## Ce3Ta2N6 [I4/mmm]
r²SCAN results
shear strain corresponding to the ideal shear strength: 20 %
ideal shear strength on the (001) plane along the a axis: 10.61 GPa

## Zr4SiC3 [P63/mmc]
r²SCAN results
shear strain corresponding to the ideal shear strength: 11 %
ideal shear strength on the (001) plane along the a axis: 11.22 GPa

## SrCoSi3 [I4mm]
r²SCAN results
shear strain corresponding to the ideal shear strength: 32 %
ideal shear strength on the (001) plane along the a axis: 13.7 GPa

## PaUC2 [R-3m]
r²SCAN results
shear strain corresponding to the ideal shear strength: 30 %
ideal shear strength on the (001) plane along the a axis: 16.3 GPa